Nb₃W₅ (C2, No. 5); DFT (PBEsol) (remark: without LO-TO splitting); highest Γ-point phonon frequency 267 cm⁻¹
CaS2 (Immm); DFT (PBEsol) (remark: without LO-TO splitting); highest Γ-point phonon frequency 416 cm⁻¹
TiAlO₃ (R-3, No. 148), +1% equibiaxial strain in (0001); DFT (r2SCAN) (remark: without LO-TO splitting); highest Γ-point phonon frequency 722 cm⁻¹
ZnRh₂Ga (Fm-3m, No. 225); DFT (r2SCAN) (remark: without LO-TO splitting); highest Γ-point phonon frequency 219 cm⁻¹
ordered Mg₀.₆Zn₀.₄Se (I-4m2, No. 119); DFT (PBEsol) (remark: without LO-TO splitting); highest Γ-point phonon frequency 338 cm⁻¹
ordered Pb₂CdS₁.₅Se₁.₅ (C2/m, No. 12); PET-OMat-S (machine-learned potential) (remark: without LO-TO splitting); highest Γ-point phonon frequency 199 cm⁻¹
MnFe2Ga (Fm-3m), on the lattice of MnFe2Si; hybrid DFT (HSE06) (remark: doubtful; without LO-TO splitting); highest Γ-point phonon frequency 293 cm⁻¹
Ba₆HfO₈ (Fm-3m, No. 225), under an applied pressure of 4 GPa; DFT (PBEsol) (remark: without LO-TO splitting); highest Γ-point phonon frequency 564 cm⁻¹
Pb4STe3 (C2/m), +1.5% uniaxial strain along [010]; DFT (r2SCAN) (remark: without LO-TO splitting); highest Γ-point phonon frequency 152 cm⁻¹
Cu2CdGeSeTe3 (Cm), -0.75% biaxial strain in the (001) plane; MACE-MPA-0 (machine-learned potential) (remark: without LO-TO splitting); highest Γ-point phonon frequency 211 cm⁻¹
Na₂CdSnCl₆ (R3, No. 146); DFT (PBEsol) (remark: without LO-TO splitting); highest Γ-point phonon frequency 243 cm⁻¹
Zr₄GaGeC₂ (P-6m2, No. 187); hybrid DFT (HSE06) (remark: without LO-TO splitting); highest Γ-point phonon frequency 581 cm⁻¹
Cd8S3Se5 (R3m); DFT (PBEsol) (remark: without LO-TO splitting); highest Γ-point phonon frequency 286 cm⁻¹
RbIBr₂ (rubidium dibromoiodate) (R-3m, No. 166); SevenNet-l3i5 (machine-learned potential) (remark: without LO-TO splitting); highest Γ-point phonon frequency 153 cm⁻¹
Ta₄NiCo (I422, No. 97), uniaxial strain ∥ [001]: +1.5%, transverse dimensions constant; hybrid DFT (HSE06) (remark: without LO-TO splitting); highest Γ-point phonon frequency 321 cm⁻¹
HfRu₂Sb (P4/mmm, No. 123); DFT (PBEsol) (remark: without LO-TO splitting); highest Γ-point phonon frequency 209 cm⁻¹